Calculations on RbMoO2N [Cm] with at 0 K, r2SCAN yield a largest clamped electro-optic coefficient of 124.74 pm/V, a maximum clamped electro-optic figure of merit n³r of 1416.7 pm/V and a maximum clamped n³r/ε (ε along the applied field) of 37.24 pm/V. With at 0 K, r2SCAN, we obtain for PbSnO3 [R3c] a largest clamped electro-optic coefficient of 11.59 pm/V, a maximum clamped electro-optic figure of merit n³r of 146.3 pm/V and a maximum clamped n³r/ε (ε along the applied field) of 2.91 pm/V. With at 0 K, LDA, we obtain for Al1 H1 Se1 [No. 156] a largest clamped electro-optic coefficient of 1.86 pm/V, a maximum n³r (clamped) of 20.4 pm/V and a maximum clamped n³r/ε (ε along the applied field) of 2.35 pm/V. With at 0 K, r2SCAN+rVV10, we obtain for F4 Na1 Nb1 O1 [No. 9] a largest clamped electro-optic coefficient of 35.70 pm/V, a maximum n³r (clamped) of 180.3 pm/V and a clamped (n³r/ε)_max with ε along the field of 14.77 pm/V.